First-principles data

Formula	Space group	System	Theory	Remark	Result	experiment
SrCa	R-3m	-	DFT-LDA	-	density of states within about 0.2 eV of the Fermi level 1.233 states/eV per atom; mean Fermi velocity 2.291 10⁵ m/s	-
tetragonal Ti2NiAg	P4/mmm, No. 123	-	r²SCAN	-	density of states within about 0.2 eV of the Fermi level 1.248 states/eV per atom; mean Fermi velocity 2.805 10⁵ m/s; Drude plasma energy (mean over directions) 5.288 eV; Drude plasma energy (in the basal plane) 5.597 eV; Drude plasma energy (along c) 4.609 eV; resistivity times mean free path, ρλ (mean over directions) 7.045 10⁻¹⁶ Ω m²	-
orthorhombic NiZnAl	Pmmm, No. 47	-	GGA-PBEsol	-	density of states within about 0.2 eV of the Fermi level 0.373 states/eV per atom; mean Fermi velocity 7.194 10⁵ m/s; shear modulus (Hill average) 61.42 GPa; Young's modulus (Hill average) 157.2 GPa; Poisson's ratio (Hill average) 0.279; longitudinal speed of sound in a polycrystal 5.926 km/s	-
B2 MnPd	Pm-3m	-2.4% biaxial strain in the (001) plane	SCAN	not the ground state	density of states within about 0.2 eV of the Fermi level 0.367 states/eV per atom; mean Fermi velocity 6.388 10⁵ m/s; spin polarisation near the Fermi level -25.35 %; largest spin moment on one atom 4.167 μB	unstrained MnPd (P4/mmm): ordered moment 4.4 μB (for Mn, neutron diffraction)
trigonal CsLiCdF6	P312, No. 149	-	r²SCAN	-	density of states within about 0.2 eV of the Fermi level 1.083 states/eV per atom	-
V2CuAl	P4/mmm	-	AM05	-	density of states within about 0.2 eV of the Fermi level 0.880 states/eV per atom; mean Fermi velocity 3.104 10⁵ m/s	-
rhombohedral SrAu2Cd	R-3m, No. 166	on the lattice of SrAu2In	r²SCAN	-	density of states within about 0.2 eV of the Fermi level 0.381 states/eV per atom; mean Fermi velocity 8.770 10⁵ m/s; Drude plasma energy (mean over directions) 5.887 eV; Drude plasma energy (in the basal plane) 6.727 eV; resistivity times mean free path, ρλ (mean over directions) 14.56 10⁻¹⁶ Ω m²; resistivity times mean free path, ρλ (in the basal plane) 11.57 10⁻¹⁶ Ω m²	-
hexagonal Ti4InC2As	P-6m2, No. 187	-	HSE	-	density of states within about 0.2 eV of the Fermi level 0.386 states/eV per atom	-
monoclinic Ti4PAsBiSb	P2/m, No. 10	-	DFT-LDA	-	density of states within about 0.2 eV of the Fermi level 0.673 states/eV per atom	-
tetragonal ZrNbAs	P4/nmm, No. 129	-	optB88-vdW	-	density of states within about 0.2 eV of the Fermi level 0.604 states/eV per atom	-
monoclinic ordered In0.75Ga0.25As0.5Sb0.5	C2/m, No. 12	-	HSE	-	density of states within about 0.2 eV of the Fermi level 0.405 states/eV per atom; shear modulus (Hill average) 23.96 GPa; Young's modulus (Hill average) 63.44 GPa; Poisson's ratio (Hill average) 0.324; longitudinal speed of sound in a polycrystal 3.659 km/s; transverse speed of sound in a polycrystal 1.867 km/s	-
monoclinic PtNbSe4	P2/m, No. 10	-	DFT-LDA	-	density of states within about 0.2 eV of the Fermi level 0.568 states/eV per atom	-
MoMn4	I4/m	-	r²SCAN	doubtful	density of states within about 0.2 eV of the Fermi level 0.949 states/eV per atom; spin polarisation near the Fermi level -40.22 %; largest spin moment on one atom 3.560 μB	-
monoclinic ZrTaNbSi6	P2, No. 3	-	HISS+SOC	-	density of states within about 0.2 eV of the Fermi level 0.174 states/eV per atom	-
GaAlBi2	R3m	-	GGA-PBEsol	-	density of states within about 0.2 eV of the Fermi level 0.056 states/eV per atom	-
tetragonal Ta2TiVN4	P4mm, No. 99	-	HSE	-	density of states within about 0.2 eV of the Fermi level 0.395 states/eV per atom	-